{"formula": "clean Mo(110)", "case": "reaction Hf(NMe2)4 → Hf(NMe2)3* + NMe2* (Hf(NMe2)4 = tetrakis(dimethylamido)hafnium) at a full inhibitor layer of trimethoxy(propyl)silane (bound by Si(nPr)(OMe)3 → SiC5H13O2* + CH2O* + ½ H2; 2.0 per nm²), simulation cell cross-section 1.54 nm²", "xc": "r²SCAN+rVV10", "remark": "an unconfirmed saddle; the inhibitors move aside, over an unknown barrier", "Bader charge of the reacting Mo atom at the transition state [e]": 0.29, "Bader charge of the reacting Hf atom at the transition state [e]": 2.46, "Bader charge of the reacting N atom at the transition state [e]": -1.14}